Within LAK on r²SCAN geometries, a Ga atom (bonded to 4 O; 2.50 Å from the defect) at interstitial H (charge -1; as a hydroxyl; nearest metals Zn at 2.5 Å, Ga at 2.5 Å, Zn at 2.5 Å, Ga at 2.6 Å and Ga at 3.0 Å) in gallium zinc oxide (amorphous, 1 Ga per 1 Zn) (remark: such values missed their lab check; a learned potential made the glass; metals trap two of the electrons; includes a lasting rearrangement of the glass) is found to have a ⁷¹Ga NMR quadrupolar coupling parameter C_Q of 17.4 MHz.

Within ωB97X-D3(BJ), the prereaction complex for gas-phase formation of Ti(CH3O)4 and HBr from Ti(CH3O)3Br and CH3OH by protonolysis (spin-zero state) is found to have a distance between the Ti and Br atoms whose bond is broken in the reaction of 2.48 Å, a Ti-Br Mayer bond order (bond broken by the reaction) of 0.81, a distance between the H and O atoms whose bond is broken in the reaction of 0.97 Å, a H-O Mayer bond order (bond broken by the reaction) of 0.93, a r_Ti–O (bond formed during the reaction) of 2.22 Å and a Ti-O MBO (bond formed on reaction) of 0.34.

The etch step *OH + *OH → *O + H2O(g) (H2O forming from OH and a neighbouring OH; once the site has reacted with 2 HF) on bare β-Ga2O3(010) (1.37 nm² cell) was studied in RPBE//r²SCAN+rVV10 (remark: not checked against measurements; a better way to the gas may need less; a higher saddle may lie on the way; the initial surface may have a lower form; the saddle covers only a later part of the step; the surface is metastable, as it has a lower form), where its overall activation barrier including desorption (largest uphill energy difference from any state to a later one) equals 2.12 eV.

Na on C's site in C [Fd-3m] (charge 0, spin 3/2, about Td symmetry, nucleus: C with 4 C at 1.52 to 1.55 Å, 2.28 Å from the atom with the most spin, mean of 12 alike) was studied in r²SCAN on HSE06 geometries, where its net spin within the atom's Voronoi cell equals 0.037 electrons.

An ordered monolayer of the sulfonic acid C4H10O3S (R-SO3H → RSO3* + ½ H2, R = butyl) on (111) face of bare aluminum (areal density 3.63 nm⁻², 1-molecule supercell) was studied in optB88-vdW on rev-vdW-DF2 geometries (remark: not checked against measurements; a thicker slab binds a little more weakly), where its reaction energy per molecule relative to the uncoated surface and gas-phase molecules (negative = favorable) equals -2.70 eV.

Within PBE0-D3(BJ)//ωB97X-D3(BJ), gaseous YCp2(SH) (name: bis(cyclopentadienyl)(sulfanyl)yttrium) (remark: not checked against measurements) is found to have an ionization energy without geometry relaxation of 8.26 eV, an adiabatic ionization energy of 7.74 eV, an EA (vertical) of 0.31 eV, an adiabatic electron affinity (AEA) of 0.46 eV and a negative-ion vertical detachment energy of 0.53 eV.

Within optB88-vdW//rev-vdW-DF2, the bond-breaking step MoOCl4* → MoCl4* + O* on aluminum-precovered molybdenum (321), 5.4 Al nm⁻² (simulation cell of 1.11 nm² in the surface plane) (remark: the same calculation in rev-vdW-DF2 missed its lab check on clean surfaces' barriers) is found to have a transition-state energy relative to the gas-phase reactant of -4.86 eV.

Within r2SCAN meta-GGA, an O atom (bonded to 2 Ga and 1 Zn; 2.69 Å from the defect) at interstitial H (charge +1; as a hydroxyl; nearest metals Ga at 2.4 Å, Ga at 2.5 Å, Ga at 2.9 Å, Ga at 3.0 Å and Ga at 3.0 Å) in gallium zinc oxide (amorphous, 5 Ga per 1 Zn) (remark: not checked against measurements; a learned potential made the glass; without the cell's charged background, about 0.2 eV higher per unit of positive charge; with the core hole its sign may differ) is found to have an initial-state oxygen 1s core-electron binding energy minus its mean value in the film without defects of -0.27 eV and an O 1s binding energy shift in the initial-state approximation, relative to the same atom without the defect of 0.25 eV.

Within rev-vdW-DF2, cyclo[CCHCHCHCH] on Ir(211) at a preadsorbed O coverage of 5.5 nm⁻² (simulation cell of 1.09 nm² in the surface plane) is found to have a q_ads (Bader) of -0.06 e, a ΔΦ_ads of -0.54 eV and a highest unscaled harmonic adsorbate frequency ω_max of 3114 cm⁻¹.

Within r²SCAN+rVV10//rev-vdW-DF2, the reaction Rh(EtCp)(cod)* → Rh(cyclo[CH2CH2CHCHCH2CHCHCH])(EtCp)* + H* on Rh(211) precovered with 11.2 H per nm² (1.78 nm² cell, cod: 1,5-cyclooctadiene) (remark: the same calculation in rev-vdW-DF2 missed its lab check on clean surfaces' barriers; an adsorbate's ring lies on the surface, and has nearly left its metal; the barrier may be too high, as the path starts above the reactants' lowest state; the slab's lower magnetic state isn't used) is found to have an Ea from the adsorbed reactant of 0.95 eV.

Within harmonic transition-state theory on rev-vdW-DF2, AlH(CH3)2* → AlH(CH3)* + CH3* on Cl-precovered, Al-terminated Al3Ti(110) (10.0 Cl/nm²) (simulation cell of 1.4 nm² in the surface plane) (remark: this method missed its lab check on clean surfaces' barriers; the surface itself rearranges; an adsorbed state may be short-lived; the layer has a lower arrangement that the search missed; may include a further rebuilding of the surface; only an estimate, as no saddle converged) is found to have a log10 of the forward rate coefficient in s⁻¹ at 200 °C of -0.7, a log10 of the forward rate coefficient in s⁻¹ at 300 °C of 1.3 and a log10 of the forward rate coefficient in s⁻¹ at 400 °C of 2.8.

Within r²SCAN-D4//ωB97X-D3(BJ), gaseous RhO2 (name: rhodium dioxide) is found to have an adiabatic electron affinity (AEA) of 2.53 eV.

A surface Zr atom (bonded to 6 O, and to C of the adsorbate; 0.9 Å below the adsorbate-free surface's top heavy atom) beside intact adsorbed GaEt3 on pristine monoclinic ZrO2(-111) (surface coverage 0.75 nm⁻²) was studied in r²SCAN+rVV10, where its shortest Zr–O bond equals 2.03 Å, its maximum bond distance r_max(Zr–O) equals 2.28 Å and its r(Zr_surf–C_ads) equals 2.86 Å.

Within PBEsol on r²SCAN geometries, Ga hopping between interstitial positions in ruthenium monosilicide (RuSi) [Pm-3m, #221] (remark: not checked against measurements) is found to have an energy cost of the true interstitial over the most stable form, where it replaces a host atom on its site of 1.09 eV.

Within r²SCAN+rVV10, a Si dangling bond (backed by two Si and one O) near the interface of HfSiO4 on Si(001) (0.7 Å into the Si from interface 1, the upper (001) face of Si against HfSiO4, total charge 0, reaction: Si• + H2O → Si-OH + H) (remark: one path at one site in one model; the released atom ends up bonded, not free; not checked against measurements) is found to have a final-state energy on the reaction path, measured from the unreacted neutral dangling bond and isolated H2O of -1.00 eV.

Within RPBE-D3(0) on r²SCAN+rVV10 geometries, CO2 (one molecule) on free-standing h-BN monolayer with a mono-H-terminated 13-atom pore (the three rings about one B, 9 rim atoms) (remark: r2SCAN+rVV10 missed its lab check on the few such cases measured; partly strain, at r2SCAN+rVV10's lattice constant; only a gas that has settled in a well meets a barrier) is found to have a ΔETS for permeation (vs. free gas) of -0.247 eV.

a Si dangling bond (backed by two Si and one O) with added Br near the interface of HfO2 on Si(001) (0.5 Å into the Si from interface 1, the upper (001) face of Si against HfO2) was studied in HSE06 hybrid DFT (remark: one site in one model; the passivant also bonds to other atoms), where its net spin moment, q = 0 equals 0.00 μB, its length of the shortest bond formed by the Br atom, with Si, charge state 0 equals 2.259 Å and its Q(Br) from IAO analysis, charge state 0 equals -0.17 e.

an intermediate of the gas-phase insertion Al(CH3)3 + SiHCl → Al(SiHClCH3)(CH3)2 (singlet, with both the old and the new bonds, off the path) was studied in ωB97X-D3(BJ), where its entropy change from the isolated reactants at 298 K and 1 bar equals -176.1 J/(mol K), its bond length d_Al–Cl of the additional bond between the two reacting species equals 2.24 Å, its MBO(Al–Cl) for the additional bond between reactants 1 and 2 equals 0.70 and its Hirshfeld charge of the first reactant fragment equals 0.09 e.

An O atom (bonded to 3 In and 1 Ga at 1.86 to 2.32 Å) in non-crystalline In–Ga–Zn oxide with [In]:[Ga]:[Zn] = 3:1:1 (sample 8, generated by quenching, no defect introduced) was studied in LAK on r²SCAN geometries (remark: such values missed their lab check; a learned potential made the glass), where its nuclear quadrupole coupling constant C_Q of ¹⁷O equals -2.80 MHz.

the reaction Rh(CH2CHCH2)(CO)2* → Rh(CO)2* + CH2CHCH2* on Si-terminated MnP-type RhSi(011) (axes b < a < c) precovered with 7.6 I per nm² (1.58 nm² cell) was studied in harmonic transition-state theory on optB88-vdW//rev-vdW-DF2 (remark: the same calculation in rev-vdW-DF2 missed its lab check on clean surfaces' barriers; an adsorbed state may be short-lived; the surface itself rearranges; the layer rearranges into a higher form than its reference, and a lower one may exist; only an estimate, as no saddle converged; may be too fast, as any rise to the separated fragments isn't counted), where its log10 of the forward rate coefficient in s⁻¹ at 200 °C equals -18.0, its log10 of the forward rate coefficient in s⁻¹ at 300 °C equals -13.1 and its log10 of the forward rate coefficient in s⁻¹ at 400 °C equals -9.7.

Ca on B's site in cubic BAs [F-43m] was studied in DD-RSH-CAM (remark: not converged with the cell's size; this method missed its lab check), where its donor level (1+/0) above Ev equals 0.33 eV and its donor level (1+/0) below Ec equals 1.47 eV.

The C-Hf pair (C(O)–Hf(Al)) in alpha-aluminum(III) oxide (q = 0, S = 1/2, approximately C1 symmetry) was studied in r²SCAN on HSE06 geometries, where its combined contribution of all aluminum atoms to the net spin magnetisation equals 0.02 electrons, its combined contribution of all carbon atoms to the net spin magnetisation equals 0.74 electrons, its combined contribution of all hafnium atoms to the net spin magnetisation equals 0.07 electrons and its combined contribution of all oxygen atoms to the net spin magnetisation equals 0.17 electrons.

the dissociation of adsorbed CH2CHCH into adsorbed C2H2 and CH2 on the Al-terminated Ni2Al3(10-11) surface was studied in harmonic transition-state theory on RPBE//rev-vdW-DF2, where its log10 of the forward rate coefficient in s⁻¹ at 200 °C equals 0.1, its log10 of the forward rate coefficient in s⁻¹ at 300 °C equals 2.4, its log10 of the forward rate coefficient in s⁻¹ at 400 °C equals 4.0 and its log₁₀(k_−1/s⁻¹), reverse step, per site with θ = 1 for each reacting adsorbate, T = 300 °C equals -0.7.

The ligand transfer Cl* + BBr3 → Br* + BClBr2, which hands Br to a top Mg atom (originally bonded to 5 Cl) on MgCl2(10-14) (1.56 nm² cell) was studied in r²SCAN+rVV10, where its zero-point correction to the adsorption energy before reaction equals 0.02 eV and its zero-point contribution to the reaction energy with reactants and products both at infinite separation equals 0.00 eV.

Within CCSD(T)//ωB97X-D3(BJ), the homogeneous gas-phase protolytic reaction between In(CH3)F2 and HF producing InF3 and CH4 is found to have a ΔHr(T = 298 K) of -27.3 kJ mol⁻¹.

An O atom (neighbours Ga at 1.82 Å (which has 4 O), In at 2.05 Å (5 O), In at 2.15 Å (6 O); 1.91 Å from the defect) at an O vacancy (charge +2; the missing O was bonded to 2 In, 1 Ga and 1 Zn; nearest metals In at 2.3 Å, In at 2.6 Å, Zn at 2.7 Å, Ga at 2.7 Å and In at 3.4 Å) in non-crystalline In–Ga–Zn oxide with [In]:[Ga]:[Zn] = 2:3:1 was studied in r2SCAN meta-GGA (remark: not checked against measurements; a learned potential made the glass; without the cell's charged background, about 0.2 eV higher per unit of positive charge; with the core hole its sign may differ), where its initial-state oxygen 1s core-electron binding energy minus its mean value in the film without defects equals 0.77 eV and its O 1s binding energy shift in the initial-state approximation, relative to the same atom without the defect equals 0.78 eV.

An ordered monolayer of the thiol C4H10S (R-SH → RS* + ½ H2, R = butyl) on clean ZrN(100) surface (areal density 4.77 nm⁻², 1-molecule supercell) was studied in rev-vdW-DF2 (remark: this kind of calculation missed its lab check), where its SAM thickness (uncoated surface's top atom to molecules' top atom, H atoms excluded) equals 6.7 Å.

The Al-Ti pair (Al(Zr)–Ti(Hf)) in ordered Hf0.5Zr0.5O2 [Pc, #7] (polar orthorhombic phase, Hf and Zr in alternate (001) planes, charge 0, spin 1/2, about C1 symmetry, nucleus: Hf with 7 O at 2.00 to 2.31 Å, 2.31 Å from the atom with the most spin) was studied in HSE06 hybrid DFT (remark: a lower, rearranged state exists; the isotropic part lacks core polarization), where its ¹⁷⁷Hf HFC principal value Aii (lowest in magnitude) equals -12.2 MHz, its ¹⁷⁷Hf HFC principal value Aii (second largest in magnitude) equals -12.7 MHz and its largest-magnitude principal value of the ¹⁷⁷Hf hyperfine tensor equals -13.2 MHz.

H at an interstitial site in amorphous In-Ga-Zn oxide (In:Ga:Zn = 1:1:4 at. ratio) (156-atom supercell, sample 4) was studied in HSE06 + transition-state theory with r²SCAN prefactors (remark: a learned potential made the glass; the activation energy is too high, to judge by measurements), where its Arrhenius Ea of defect diffusivity D, charge +1, 100–400 °C equals 0.90 eV and its base-10 logarithm of the diffusivity prefactor D0 in cm²/s in the +1 charge state, 100–400 °C equals -2.1.

the gas-phase oxidative addition WCp2 + H2S → WHCp2(SH) was studied in PBE0-D3(BJ)//ωB97X-D3(BJ) (remark: the same calculation in ωB97M-V missed its lab check on activation energies; part of the path wasn't followed, so the barrier may be higher; strong spin-orbit coupling is left out), where its enthalpy of activation at 298 K (triplet pathway, from separated reactants) equals 17.2 kJ mol⁻¹.

Within HSE06-D3//r²SCAN+rVV10, W(CO)6 adsorbed on bare bixbyite Y2O3(111) (coverage 0.52 per nm², intact) (remark: not checked against measurements) is found to have an adsorption energy (negative if bound) of -2.28 eV.

Within r²SCAN + T-matrix and Boltzmann transport, Fe incorporated on the Si sublattice (Fe(Si)) in zinc blende Ge0.5Si0.5 (modeled as ordered, net defect charge -2 e, N↑ − N↓ = 4, scattering by free carriers omitted) (remark: this method missed its lab check on dopants that give free carriers; leaves out scattering by the defect's spin or reorientation; the real, disordered material conducts heat much less well) is found to have a concentration of defects at which the phonon thermal conductivity at 300 K falls by 10% of 2.3e+18 cm^-3 and a concentration of defects at which the phonon thermal conductivity at 300 K falls by 50% of 4.3e+19 cm^-3.